First-principles data

Task: estimate the MS2 result for a freestanding sheet of Zr<sub>2</sub>Se<sub>3</sub>S.
Answer: hole mass (harmonic mean over directions) 0.213 m_e

Task: estimate the DFT (PBE) result for ZrSi<sub>2</sub>O<sub>6</sub> (space group C2, monoclinic) (under uniaxial strain of +2% in the [100] direction).
Answer: hole mass (harmonic mean over directions) 2.914 m_e, energy relative to the unstrained cell 1.388 meV/atom and uniaxial stress, positive in tension 1.507 GPa

Q: What does r2SCAN meta-GGA give for NaNbSe<sub>2</sub> (space group P6<sub>3</sub>/mmc, hexagonal) (+2.4% (0001) biaxial strain, out-of-plane dimension fixed)?
A: The hole mass (harmonic mean over directions) is 0.709 m_e.

Task: estimate the DFT (PBE) result for wurtzite zinc selenide (space group P6<sub>3</sub>mc, hexagonal) (biaxial ε<sub>∥</sub> = -1.5%, (0001) plane).
Answer: hole mass (harmonic mean over directions) 0.269 m_e, energy relative to the unstrained cell 3.515 meV/atom and mean in-plane stress, positive in tension -1.706 GPa
Measurements on unstrained ZnSe (zincblende, F-43m) find a hole mass of 0.6 m_e (300 K).

Q: What does DFT (PBE) give for wurtzite-derived zinc silicon nitride (+1.5% [100] uniaxial strain, lateral dimensions fixed)?
A: The hole mass (harmonic mean over directions) is 1.152 m_e, the energy relative to the unstrained cell is 2.209 meV/atom and the uniaxial stress, positive in tension is 5.255 GPa.

Task: estimate the GLLB-SC result for Ta3VO10 (space group Pm) (+3.6% biaxial strain in the (001) plane) (remark: doubtful).
Answer: hole mass (harmonic mean over directions) 3.240 m_e

Q: What does DFT (PBE) give for Al<sub>3</sub>PAsSb (space group Imm2, orthorhombic) (with the lattice vectors of Ga<sub>3</sub>PAsSb)?
A: The hole mass (harmonic mean over directions) is 0.235 m_e, the shear modulus (Hill average) is 37.10 GPa, the Young's modulus (Hill average) is 93.27 GPa, the Poisson's ratio (Hill average) is 0.257 and the longitudinal speed of sound in a polycrystal is 5.726 km/s.

Task: estimate the DFT (PBE) result for PbFCl-type yttrium oxychloride.
Answer: hole mass (harmonic mean over directions) 0.972 m_e

Q: What does DFT (PBE) give for Cd<sub>2</sub>SO<sub>4</sub> (space group P2/c, monoclinic)?
A: The hole mass (harmonic mean over directions) is 0.599 m_e.

Task: estimate the LDA (VWN) result for Sc<sub>2</sub>Ge<sub>2</sub>Se<sub>5</sub> (space group P-3m1, trigonal).
Answer: hole mass (harmonic mean over directions) 0.682 m_e

Task: estimate the DFT-LDA result for Cd<sub>2</sub>ZnCl<sub>6</sub> (space group C2/m, monoclinic) (remark: doubtful).
Answer: hole mass (harmonic mean over directions) 1.574 m_e

Q: What does PBEsol+D3(BJ) give for a freestanding sheet of Sb<sub>2</sub>SSeI<sub>2</sub> (-1.5% equibiaxial in-plane strain) (remark: doubtful)?
A: The hole mass (harmonic mean over directions) is 2.351 m_e.

Task: estimate the DFT-LDA result for CsPbSnBr5 (space group Fmmm).
Answer: hole mass (harmonic mean over directions) 1.200 m_e

Task: estimate the PW91 result for Cs<sub>4</sub>BiTaBr<sub>12</sub> (space group P-3m1, trigonal).
Answer: hole mass (harmonic mean over directions) 2.250 m_e

Q: What does r2SCAN meta-GGA give for BP (boron phosphide) (space group P-6m2, hexagonal) (biaxial ε<sub>∥</sub> = -2%, (0001) plane) (remark: doubtful: the k-points may have missed a band edge, or a crossing of bands)?
A: The hole mass (harmonic mean over directions) is 0.316 m_e.

Q: What does DFT (PBEsol) give for GaAl<sub>2</sub>B<sub>2</sub>As<sub>5</sub> (space group Imm2, orthorhombic) (under uniaxial strain of -2% in the [100] direction) (remark: doubtful: the gap is so narrow that the bands may be inverted)?
A: The hole mass (harmonic mean over directions) is 0.229 m_e.